Relaxed structures from a DFT study of interstitial O near the interface of SiO2 on the polar faces of 4H-SiC

They can include metastable forms and reference structures, such as a clean host or a free molecule. Learned potentials proposed many of the starting structures, and made any amorphous part.

A periodic cell (C91H8O64Si120), relaxed in r2SCAN:
283
Lattice="11.0972 0 0 -0.4268 11.089 0 -0.8096 0.6209 25.9901" pbc="T T T"
C 4.094 4.608 0.409
C 3.175 7.636 0.549
C 4.938 1.635 0.614
C 0.968 5.299 0.633
C 10.853 0.116 0.743
C 7.959 1.039 0.726
C 1.887 2.39 0.736
C 6.151 6.864 0.668
C 0.172 8.301 0.73
C 8.275 9.029 0.688
C 2.325 10.59 0.69
C 10.01 3.054 0.759
C 7.035 3.887 0.76
C 9.16 6.058 0.756
C 5.302 9.816 0.766
Si 2.785 5.82 1.006
Si 3.634 2.899 1.199
Si 1.897 8.854 1.229
Si 6.596 2.174 1.335
Si 0.605 3.589 1.35
Si 5.738 5.126 1.262
Si -0.253 6.583 1.326
Si 7.845 7.321 1.328
Si 4.867 8.083 1.303
Si 7.03 10.321 1.259
Si 4.034 11.048 1.335
Si 1.462 0.67 1.353
Si 8.735 4.315 1.373
Si 9.981 9.505 1.356
Si 9.634 1.369 1.478
C 2.8 5.788 2.885
C 3.624 2.899 3.139
C 1.896 8.838 3.112
C 1.469 0.671 3.24
C 6.593 2.15 3.225
C 0.62 3.621 3.238
C 8.739 4.361 3.249
C 5.726 5.11 3.173
C -0.244 6.577 3.188
C 7.872 7.318 3.216
C 4.863 8.066 3.198
C 9.998 9.524 3.243
C 7.029 10.309 3.182
C 4.027 11.032 3.222
C 9.603 1.391 3.316
Si 1.525 7.05 3.395
Si 3.184 1.183 3.842
Si 5.309 3.388 3.831
Si 2.349 4.149 3.776
Si 7.432 5.594 3.842
Si 4.422 6.328 3.788
Si 6.58 8.567 3.826
Si 3.584 9.296 3.84
Si 6.164 0.426 3.851
Si 0.213 1.904 3.906
Si 8.299 2.636 3.88
Si 10.454 4.86 3.869
Si 9.585 7.806 3.866
Si 0.619 10.023 3.855
Si 8.723 10.753 3.889
O 1.95 6.755 4.898
C 6.163 0.416 5.749
C 5.313 3.381 5.739
C 2.349 4.15 5.731
C 7.436 5.596 5.741
C 4.441 6.329 5.734
C 6.574 8.565 5.731
C 3.181 1.181 5.753
C 0.199 1.913 5.787
C 8.296 2.636 5.765
C 10.445 4.872 5.761
C 9.573 7.807 5.763
C 3.579 9.298 5.753
C 0.621 10.04 5.767
C 8.72 10.758 5.774
C 1.464 7.106 6.177
Si 1.478 0.684 6.401
Si 9.579 1.401 6.386
Si 6.583 2.139 6.377
Si 3.611 2.903 6.388
Si 0.646 3.647 6.378
Si 8.726 4.367 6.372
Si 5.725 5.11 6.368
Si 7.85 7.329 6.363
Si 4.865 8.057 6.368
Si 10.007 9.535 6.397
Si 7.008 10.277 6.394
Si 4.028 11.027 6.388
Si 2.783 5.826 6.512
Si -0.282 6.578 6.468
Si 1.902 8.871 6.506
C 7.856 7.334 8.248
C 1.479 0.679 8.301
C 9.578 1.396 8.262
C 6.583 2.128 8.265
C 3.618 2.886 8.299
C 0.646 3.639 8.266
C 8.732 4.362 8.257
C 5.73 5.107 8.261
C -0.239 6.583 8.327
C 4.877 8.063 8.274
C 10.009 9.539 8.29
C 7.011 10.281 8.291
C 4.031 11.022 8.295
C 2.792 5.811 8.391
C 1.907 8.831 8.37
Si 7.874 0.919 8.924
Si 4.885 1.651 8.95
Si 1.911 2.409 8.938
Si 10.04 3.112 8.862
Si 6.997 3.858 8.852
Si 9.143 6.114 8.874
Si 6.158 6.831 8.904
Si 0.188 8.312 8.948
Si 8.293 9.048 8.915
Si 5.305 9.784 8.932
Si -0.664 11.272 8.92
Si 4.054 4.591 8.978
Si 1.055 5.345 8.957
Si 3.191 7.566 8.965
Si 2.333 10.547 8.965
C 10.051 3.099 10.728
C 6.987 3.848 10.708
C 9.148 6.119 10.717
C 7.878 0.923 10.839
C 6.161 6.83 10.808
C 0.187 8.3 10.832
C 8.293 9.046 10.815
C 5.307 9.784 10.842
C 2.328 10.539 10.845
C -0.668 11.277 10.817
C 4.883 1.649 10.885
C 1.908 2.415 10.851
C 4.05 4.599 10.876
C 1.047 5.344 10.862
C 3.192 7.572 10.865
Si 8.73 4.352 11.137
Si 1.47 0.683 11.441
Si 5.778 5.091 11.426
Si -0.265 6.563 11.436
Si 7.874 7.302 11.421
Si 10.008 9.548 11.427
Si 9.586 1.428 11.472
Si 6.607 2.163 11.472
Si 3.604 2.895 11.532
Si 0.602 3.622 11.486
Si 2.767 5.842 11.491
Si 4.901 8.062 11.494
Si 1.894 8.806 11.455
Si 7.019 10.28 11.46
Si 4.024 11.001 11.507
C 8.739 4.335 12.861
C 1.473 0.68 13.298
C 5.82 5.081 13.306
C -0.289 6.535 13.337
C 7.897 7.273 13.319
C 1.875 8.799 13.328
C 10.012 9.562 13.297
C 6.619 2.175 13.409
C 0.564 3.625 13.44
C 2.783 5.859 13.397
C 4.919 8.055 13.438
C 7.02 10.28 13.351
C 4.02 10.98 13.426
C 9.583 1.453 13.457
C 3.583 2.916 13.493
Si 7.638 5.438 13.836
Si 8.354 2.877 13.916
Si 10.194 4.792 13.888
Si 1.419 7.074 13.933
Si 9.593 7.818 13.884
Si 0.614 10.047 13.919
Si 6.168 0.426 13.988
Si 3.163 1.145 13.993
Si 0.224 1.875 14.025
Si 5.348 3.41 13.994
Si 4.555 6.298 13.958
Si 6.66 8.529 13.997
Si 8.726 10.781 13.96
Si 2.247 4.192 14.071
Si 3.555 9.217 14.061
C 8.719 4.406 15.185
H 1.256 7.15 15.379
O 9.534 7.955 15.515
O 6.051 0.42 15.603
O 2.96 1.022 15.625
O 5.507 3.618 15.628
O 4.791 6.16 15.589
O 6.984 8.572 15.631
O 0.665 10.213 15.567
O 8.728 10.529 15.595
O 0.432 1.663 15.687
O 1.994 4.471 15.688
O 3.324 8.941 15.678
Si 8.482 9.018 16.165
Si 1.532 0.545 16.253
H 8.7 4.448 16.271
Si 5.184 4.908 16.554
H 10.409 1.751 17.11
Si 2.396 5.124 17.123
O 2.437 6.74 17.124
Si 3.081 8.234 17.133
Si 6.225 0.734 17.163
O 7.449 1.776 17.314
O 3.877 4.565 17.444
O 6.275 5.271 17.684
O 8.751 8.965 17.732
O 4.891 1.439 17.77
O 4.55 8.157 17.791
O 6.089 10.393 17.882
O 1.23 11.503 17.853
O 10.015 1.52 17.963
O 2.101 9.1 18.089
O 1.488 4.561 18.338
Si 8.604 2.144 18.384
O 8.721 3.766 18.519
Si 5.579 9.05 18.643
O 8.948 6.473 18.703
Si 8.388 7.977 18.956
Si 1.477 10.316 18.957
O 6.776 8.051 19.065
Si 4.558 2.199 19.166
O 2.993 2.58 19.283
Si 5.886 5.024 19.281
O 5.49 3.468 19.439
Si 8.706 5.067 19.487
O 0.053 10.001 19.64
Si 1.879 3.678 19.654
O 8.148 1.44 19.771
H 4.838 5.92 19.76
O 4.832 9.536 19.976
O 0.528 2.968 20.2
O 7.237 5.215 20.155
O 2.491 10.656 20.198
O 4.96 1.146 20.317
O 9.045 8.569 20.295
O 9.814 4.857 20.637
Si 4.049 10.743 20.683
Si 10.089 9.684 20.814
O 2.435 4.632 20.87
Si 8.665 1.155 21.269
Si -0.515 3.586 21.29
O 9.253 10.979 21.303
O 9.514 2.466 21.72
O 1.046 6.681 21.734
O -0.218 9.027 22.067
O 7.351 0.91 22.201
Si 1.652 5.234 22.161
O 4.532 10.624 22.226
O 0.411 4.205 22.492
Si 0.191 7.627 22.733
Si 5.627 11.498 23.056
O 9.944 6.8 23.16
O 2.553 5.495 23.479
O 5.218 1.54 23.809
O 8.794 4.44 24.049
O 1.153 7.906 24.014
O 4.186 3.694 24.152
O 3.954 8.203 24.213
O 2.626 1.621 24.315
O 9.751 2.035 24.299
O 5.108 6.007 24.255
O 6.69 8.257 24.254
O 2.378 10.138 24.264
O 8.718 10.375 24.319
O 6.169 10.657 24.311
O -0.001 11.266 24.291
Si 9.549 5.859 24.408
Si 3.729 5.159 24.544
Si 4.091 2.212 24.714
Si 2.456 8.583 24.701
Si 5.329 7.525 24.783
Si 7.326 9.674 24.826
Si 1.505 11.352 24.842
Si 9.634 11.634 24.866
Si 8.779 3.121 25.023
O -0.135 5.626 25.211
O 7.431 2.139 25.314
O 8.495 6.73 25.294
H 0.994 3.021 25.63
H -0.689 8.898 25.625
H 6.262 4.49 25.656
H 4.467 10.451 25.663

A periodic cell (C91H8O64Si120, charge +2), relaxed in HSE06:
283
Lattice="11.0972 0 0 -0.4268 11.089 0 -0.8096 0.6209 25.9901" pbc="T T T"
C 4.092 4.598 0.46
C 4.952 1.612 0.64
C 3.183 7.607 0.604
C 7.979 1.027 0.73
C 0.986 5.281 0.696
C 6.166 6.844 0.692
C 8.285 9.015 0.701
C 10.864 0.099 0.768
C 1.902 2.365 0.759
C 10.028 3.034 0.791
C 7.054 3.866 0.769
C 9.191 6.048 0.801
C 0.191 8.279 0.799
C 5.319 9.799 0.779
C 2.333 10.549 0.754
Si 2.792 5.81 1.076
Si 3.65 2.872 1.207
Si 6.612 2.154 1.341
Si 5.758 5.105 1.261
Si 7.861 7.308 1.335
Si 4.889 8.068 1.311
Si 1.911 8.812 1.299
Si 7.048 10.311 1.261
Si 1.47 0.646 1.372
Si 0.619 3.562 1.37
Si 8.754 4.298 1.381
Si -0.221 6.568 1.399
Si 9.987 9.491 1.369
Si 4.051 11.026 1.351
Si 9.647 1.349 1.494
C 2.819 5.772 3.021
C 3.646 2.865 3.145
C 6.61 2.132 3.232
C 5.758 5.083 3.173
C 7.888 7.305 3.226
C 4.886 8.054 3.211
C 1.914 8.777 3.228
C 7.042 10.299 3.188
C 4.044 11.01 3.24
C 1.48 0.65 3.259
C 9.614 1.377 3.333
C 0.635 3.596 3.262
C 8.758 4.347 3.261
C -0.193 6.563 3.293
C 10.005 9.512 3.262
Si 1.569 6.998 3.534
Si 3.198 1.154 3.845
Si 5.33 3.364 3.828
Si 2.369 4.076 3.776
Si 7.458 5.58 3.839
Si 4.497 6.313 3.776
Si 6.599 8.563 3.825
Si 6.18 0.413 3.855
Si 0.218 1.882 3.914
Si 8.31 2.621 3.883
Si 10.462 4.83 3.885
Si 9.581 7.806 3.878
Si 3.616 9.286 3.86
Si 0.615 10.018 3.871
Si 8.726 10.746 3.896
O 1.918 6.683 5.279
C 5.326 3.365 5.735
C 2.372 4.061 5.707
C 7.465 5.592 5.736
C 4.524 6.314 5.699
C 6.556 8.573 5.729
C 6.164 0.411 5.75
C 3.186 1.148 5.753
C 0.193 1.924 5.791
C 8.299 2.632 5.766
C 10.453 4.872 5.774
C 9.501 7.851 5.767
C 3.577 9.286 5.769
C 0.573 10.091 5.774
C 8.705 10.769 5.779
C 1.141 7.4 6.074
Si 1.471 0.722 6.416
Si 9.572 1.404 6.391
Si 6.593 2.127 6.38
Si 3.644 2.839 6.388
Si 0.645 3.64 6.389
Si 8.724 4.349 6.378
Si 5.785 5.079 6.359
Si 2.989 5.63 6.386
Si 7.801 7.336 6.371
Si 4.871 8.061 6.38
Si 9.97 9.565 6.418
Si 7.002 10.281 6.403
Si 4.045 11.026 6.401
Si 10.632 6.579 6.478
Si 1.896 9.033 6.526
C 5.722 5.117 8.236
C 2.726 5.878 8.217
C 7.837 7.343 8.241
C 1.47 0.694 8.299
C 9.569 1.403 8.258
C 6.577 2.131 8.258
C 3.609 2.891 8.28
C 0.638 3.644 8.255
C 8.722 4.366 8.25
C -0.256 6.603 8.312
C 4.871 8.073 8.263
C 9.993 9.553 8.291
C 7.002 10.288 8.289
C 4.027 11.033 8.293
C 1.889 8.853 8.362
Si 6.984 3.857 8.847
Si 7.867 0.926 8.929
Si 1.902 2.42 8.94
Si 10.03 3.114 8.861
Si 4.037 4.607 8.919
Si 1.028 5.352 8.917
Si 9.106 6.116 8.869
Si 6.146 6.84 8.904
Si 3.183 7.596 8.927
Si 8.276 9.059 8.922
Si 5.3 9.797 8.938
Si -0.677 11.287 8.927
Si 4.884 1.662 8.957
Si 0.165 8.337 8.951
Si 2.331 10.58 8.973
C 10.044 3.106 10.713
C 6.971 3.858 10.688
C 9.142 6.131 10.697
C 7.869 0.935 10.83
C 1.897 2.428 10.833
C 4.021 4.628 10.81
C 1.042 5.36 10.812
C 6.151 6.843 10.787
C 3.178 7.58 10.817
C 0.177 8.313 10.814
C 8.282 9.057 10.805
C 5.296 9.796 10.831
C 2.32 10.551 10.834
C -0.679 11.289 10.807
C 4.872 1.665 10.873
Si 8.719 4.357 11.11
Si 1.457 0.697 11.432
Si 5.761 5.106 11.396
Si -0.271 6.574 11.418
Si 7.863 7.315 11.411
Si 1.885 8.818 11.439
Si 9.996 9.562 11.419
Si 9.575 1.439 11.475
Si 6.597 2.175 11.468
Si 3.59 2.915 11.512
Si 0.592 3.636 11.471
Si 2.752 5.859 11.464
Si 4.889 8.074 11.48
Si 7.008 10.293 11.457
Si 4.017 11.016 11.507
C 8.728 4.347 12.828
C 1.464 0.694 13.275
C 5.804 5.091 13.265
C -0.296 6.542 13.305
C 7.887 7.28 13.292
C 1.867 8.809 13.3
C 10.004 9.572 13.276
C 7.008 10.292 13.335
C 9.572 1.465 13.439
C 6.61 2.189 13.387
C 0.551 3.64 13.41
C 2.773 5.872 13.355
C 4.907 8.067 13.407
C 4.011 10.993 13.414
C 3.571 2.937 13.46
Si 7.625 5.446 13.803
Si 8.343 2.891 13.891
Si 10.181 4.803 13.859
Si 4.546 6.309 13.93
Si 1.411 7.083 13.906
Si 9.583 7.827 13.86
Si 0.607 10.061 13.898
Si 8.716 10.786 13.947
Si 6.16 0.441 13.983
Si 3.151 1.162 13.974
Si 0.214 1.887 14.009
Si 5.338 3.427 13.969
Si 2.234 4.21 14.049
Si 6.652 8.539 13.975
Si 3.545 9.226 14.049
C 8.705 4.419 15.142
H 1.255 7.15 15.352
O 4.789 6.168 15.549
O 9.527 7.954 15.482
O 0.661 10.232 15.534
O 6.055 0.452 15.59
O 2.942 1.046 15.597
O 5.504 3.643 15.59
O 6.983 8.57 15.596
O 8.723 10.52 15.569
O 0.423 1.675 15.659
O 1.974 4.502 15.653
O 3.313 8.941 15.653
Si 8.476 9.011 16.144
Si 1.521 0.559 16.234
H 8.687 4.46 16.227
Si 5.173 4.923 16.529
H 10.405 1.798 17.11
Si 2.382 5.143 17.099
O 2.427 6.757 17.083
Si 3.068 8.249 17.122
Si 6.22 0.748 17.16
O 7.45 1.775 17.322
O 3.86 4.575 17.395
O 6.256 5.283 17.659
O 8.744 8.949 17.705
O 4.886 1.453 17.758
O 4.529 8.186 17.787
O 1.217 11.502 17.828
O 6.072 10.399 17.858
O 10.014 1.549 17.955
O 2.075 9.107 18.062
O 1.488 4.585 18.321
Si 8.603 2.161 18.387
O 8.707 3.783 18.505
Si 5.571 9.067 18.637
O 8.94 6.48 18.711
Si 8.38 7.983 18.946
Si 1.469 10.323 18.942
O 6.769 8.068 19.048
Si 4.543 2.216 19.15
O 2.98 2.6 19.26
Si 5.867 5.04 19.258
O 5.467 3.488 19.415
Si 8.687 5.073 19.485
Si 1.875 3.7 19.638
O 0.058 10.014 19.649
H 4.818 5.938 19.731
O 8.168 1.462 19.78
O 4.848 9.561 19.977
O 7.214 5.226 20.136
O 0.523 3 20.185
O 2.497 10.659 20.168
O 4.943 1.169 20.304
O 9.039 8.589 20.275
O 9.779 4.849 20.647
Si 4.047 10.764 20.665
Si 10.087 9.687 20.81
O 2.436 4.646 20.86
Si 8.679 1.161 21.273
Si -0.518 3.594 21.284
O 9.253 10.977 21.315
O 9.54 2.458 21.742
O 1.07 6.693 21.755
O -0.233 9.014 22.069
O 7.361 0.92 22.208
Si 1.659 5.234 22.154
O 4.522 10.658 22.216
O 0.413 4.218 22.482
Si 0.204 7.631 22.741
Si 5.636 11.499 23.045
O 9.983 6.787 23.21
O 2.553 5.477 23.49
O 5.244 1.528 23.848
O 1.154 7.912 24.039
O 8.822 4.453 24.123
O 4.166 3.675 24.208
O 9.78 2.025 24.334
O 5.106 5.979 24.301
O 3.954 8.171 24.264
O 6.706 8.222 24.295
O 2.406 10.114 24.335
O 6.176 10.624 24.289
O 0.013 11.233 24.345
O 2.634 1.585 24.377
O 8.729 10.361 24.355
Si 9.599 5.862 24.46
Si 3.714 5.147 24.56
Si 4.101 2.184 24.735
Si 2.457 8.555 24.734
Si 5.337 7.5 24.804
Si 7.33 9.658 24.826
Si 1.515 11.317 24.891
Si 9.645 11.618 24.886
Si 8.806 3.107 25.049
O 7.465 2.122 25.349
O -0.095 5.627 25.289
O 8.589 6.762 25.369
H 1.003 2.993 25.655
H 6.281 4.468 25.665
H -0.647 8.859 25.694
H 4.484 10.436 25.675

A periodic cell (C91H8O64Si120, charge +1, net moment 1 μB), relaxed in HSE06:
283
Lattice="11.0972 0 0 -0.4268 11.089 0 -0.8096 0.6209 25.9901" pbc="T T T"
C 4.102 4.591 0.455
C 4.96 1.608 0.641
C 3.19 7.603 0.607
C 7.987 1.023 0.735
C 0.994 5.277 0.697
C 6.175 6.84 0.695
C 8.293 9.011 0.707
C 10.871 0.094 0.775
C 1.909 2.36 0.762
C 10.035 3.031 0.794
C 7.063 3.863 0.772
C 9.2 6.045 0.807
C 0.198 8.275 0.806
C 5.327 9.796 0.781
C 2.34 10.544 0.761
Si 2.802 5.802 1.081
Si 3.657 2.868 1.212
Si 6.62 2.152 1.347
Si 5.766 5.099 1.267
Si 7.87 7.304 1.346
Si 4.895 8.065 1.318
Si 1.917 8.805 1.317
Si 7.054 10.307 1.272
Si 1.477 0.642 1.383
Si 0.627 3.56 1.377
Si 8.762 4.296 1.391
Si -0.21 6.564 1.414
Si 9.996 9.485 1.383
Si 4.057 11.021 1.359
Si 9.654 1.346 1.502
C 2.833 5.762 3
C 3.654 2.859 3.145
C 6.617 2.129 3.235
C 5.767 5.078 3.174
C 7.897 7.303 3.232
C 4.893 8.051 3.211
C 1.921 8.77 3.234
C 7.048 10.296 3.193
C 4.05 11.007 3.243
C 1.486 0.646 3.264
C 9.619 1.375 3.338
C 0.641 3.594 3.262
C 8.766 4.344 3.266
C -0.181 6.559 3.296
C 10.013 9.509 3.271
Si 1.59 6.983 3.576
Si 5.335 3.362 3.833
Si 2.378 4.074 3.777
Si 7.465 5.578 3.847
Si 4.502 6.307 3.777
Si 6.604 8.559 3.833
Si 6.184 0.411 3.861
Si 3.203 1.151 3.852
Si 0.225 1.883 3.922
Si 8.316 2.621 3.89
Si 10.471 4.833 3.895
Si 9.594 7.8 3.899
Si 3.619 9.282 3.867
Si 0.623 10.013 3.893
Si 8.733 10.743 3.905
O 1.971 6.635 5.226
C 5.328 3.365 5.737
C 2.379 4.054 5.706
C 7.467 5.593 5.741
C 4.532 6.309 5.698
C 6.552 8.574 5.732
C 6.163 0.412 5.754
C 3.187 1.149 5.757
C 0.191 1.935 5.795
C 8.3 2.637 5.771
C 10.456 4.879 5.779
C 9.493 7.848 5.781
C 3.575 9.288 5.769
C 0.576 10.119 5.787
C 8.704 10.772 5.783
C 1.153 7.398 6.031
Si 2.953 5.664 6.346
Si 1.465 0.726 6.416
Si 9.574 1.407 6.392
Si 6.593 2.129 6.38
Si 3.642 2.843 6.387
Si 0.647 3.648 6.386
Si 8.733 4.358 6.381
Si 5.783 5.084 6.358
Si 7.806 7.342 6.372
Si 4.865 8.06 6.374
Si 9.976 9.563 6.415
Si 7.001 10.28 6.402
Si 4.038 11.02 6.4
Si -0.419 6.604 6.474
Si 1.871 9 6.5
C 5.719 5.119 8.237
C 2.725 5.876 8.204
C 7.83 7.345 8.246
C 1.467 0.701 8.303
C 9.566 1.406 8.26
C 6.574 2.133 8.259
C 3.607 2.893 8.281
C 0.636 3.649 8.255
C 8.718 4.369 8.255
C -0.279 6.602 8.314
C 4.866 8.074 8.261
C 9.989 9.557 8.294
C 6.998 10.29 8.29
C 4.022 11.034 8.294
C 1.884 8.865 8.351
Si 6.981 3.861 8.844
Si 7.864 0.928 8.925
Si 1.898 2.425 8.936
Si 10.028 3.12 8.857
Si 4.025 4.617 8.907
Si 1.019 5.366 8.903
Si 9.109 6.124 8.872
Si 6.14 6.843 8.899
Si 3.168 7.6 8.909
Si 0.164 8.332 8.938
Si 8.274 9.059 8.918
Si 5.294 9.797 8.932
Si -0.678 11.288 8.923
Si 4.879 1.663 8.951
Si 2.322 10.575 8.966
C 10.039 3.11 10.713
C 6.966 3.859 10.688
C 9.128 6.132 10.703
C 7.864 0.936 10.83
C 1.892 2.431 10.833
C 4.015 4.63 10.806
C 1.036 5.364 10.808
C 6.143 6.844 10.787
C 3.171 7.582 10.81
C 0.171 8.315 10.811
C 8.276 9.058 10.806
C 5.291 9.798 10.83
C 2.314 10.555 10.833
C -0.683 11.292 10.808
C 4.867 1.667 10.872
Si 8.712 4.362 11.11
Si 1.454 0.699 11.427
Si 5.753 5.107 11.39
Si -0.28 6.576 11.408
Si 7.856 7.314 11.408
Si 1.879 8.819 11.429
Si 9.992 9.562 11.413
Si 9.572 1.442 11.468
Si 6.592 2.177 11.462
Si 3.585 2.918 11.504
Si 0.588 3.641 11.463
Si 2.744 5.862 11.454
Si 4.88 8.074 11.47
Si 7.003 10.294 11.451
Si 4.01 11.017 11.5
C 8.721 4.343 12.828
C 1.458 0.696 13.274
C 5.798 5.092 13.264
C -0.303 6.543 13.302
C 7.88 7.28 13.293
C 1.862 8.81 13.297
C 9.999 9.572 13.274
C 7.003 10.292 13.334
C 9.567 1.466 13.439
C 6.605 2.189 13.387
C 0.547 3.642 13.409
C 2.768 5.873 13.352
C 4.901 8.067 13.405
C 4.006 10.995 13.413
C 3.567 2.938 13.458
Si 7.619 5.446 13.799
Si 8.338 2.891 13.89
Si 10.175 4.804 13.854
Si 4.539 6.309 13.923
Si 1.405 7.084 13.898
Si 9.578 7.826 13.854
Si 0.602 10.061 13.892
Si 8.712 10.787 13.942
Si 6.155 0.442 13.977
Si 3.146 1.163 13.969
Si 0.209 1.889 14.004
Si 5.332 3.427 13.963
Si 2.23 4.212 14.042
Si 6.646 8.539 13.97
Si 3.539 9.227 14.041
C 8.7 4.42 15.142
H 1.25 7.151 15.346
O 4.781 6.17 15.546
O 9.522 7.954 15.48
O 0.658 10.231 15.532
O 6.054 0.452 15.588
O 2.938 1.047 15.595
O 5.497 3.641 15.589
O 6.975 8.573 15.596
O 8.718 10.521 15.568
O 0.417 1.674 15.659
O 1.976 4.5 15.652
O 3.311 8.945 15.651
Si 8.471 9.011 16.136
Si 1.517 0.558 16.227
H 8.683 4.463 16.227
Si 5.169 4.924 16.521
H 10.396 1.785 17.092
Si 2.382 5.144 17.093
O 2.425 6.758 17.085
Si 3.067 8.25 17.114
Si 6.216 0.749 17.154
O 7.444 1.777 17.328
O 3.861 4.58 17.398
O 6.254 5.282 17.654
O 8.739 8.948 17.7
O 4.881 1.454 17.753
O 4.528 8.185 17.784
O 1.214 11.5 17.824
O 10.012 1.551 17.946
O 6.067 10.402 17.86
O 2.078 9.106 18.063
O 1.488 4.588 18.318
Si 8.602 2.159 18.386
O 8.706 3.78 18.511
Si 5.568 9.067 18.634
O 8.937 6.48 18.713
Si 8.377 7.985 18.942
Si 1.47 10.323 18.938
O 6.767 8.07 19.047
Si 4.54 2.216 19.145
O 2.977 2.6 19.259
Si 5.864 5.039 19.25
O 5.464 3.488 19.412
Si 8.683 5.073 19.487
Si 1.874 3.704 19.634
O 0.061 10.011 19.649
H 4.816 5.939 19.724
O 8.176 1.456 19.78
O 4.843 9.558 19.974
O 7.208 5.226 20.133
O 0.52 3.005 20.18
O 2.497 10.662 20.165
O 4.943 1.168 20.298
O 9.038 8.591 20.27
O 9.775 4.849 20.651
Si 4.048 10.764 20.665
Si 10.091 9.682 20.812
O 2.437 4.646 20.857
Si 8.683 1.157 21.275
Si -0.517 3.595 21.285
O 9.259 10.974 21.315
O 9.543 2.456 21.74
O 1.071 6.687 21.757
O -0.231 9.004 22.066
O 7.363 0.917 22.204
Si 1.665 5.231 22.157
O 4.527 10.659 22.212
O 0.419 4.213 22.48
Si 0.208 7.625 22.749
Si 5.641 11.495 23.05
O 9.985 6.782 23.213
O 2.563 5.471 23.487
O 5.248 1.525 23.848
O 1.163 7.909 24.037
O 8.832 4.445 24.122
O 4.171 3.668 24.2
O 9.784 2.018 24.337
O 5.112 5.976 24.297
O 3.96 8.168 24.266
O 6.709 8.222 24.297
O 2.408 10.11 24.335
O 6.185 10.619 24.286
O 0.019 11.23 24.349
O 2.643 1.577 24.379
O 8.735 10.359 24.357
Si 9.602 5.857 24.468
Si 3.724 5.141 24.565
Si 4.107 2.18 24.742
Si 2.464 8.552 24.745
Si 5.342 7.496 24.811
Si 7.337 9.654 24.836
Si 1.521 11.311 24.902
Si 9.652 11.613 24.898
Si 8.814 3.103 25.057
O -0.09 5.628 25.287
O 7.471 2.117 25.352
O 8.584 6.752 25.37
H 1.008 2.987 25.658
H 6.293 4.464 25.668
H -0.64 8.858 25.701
H 4.491 10.434 25.679
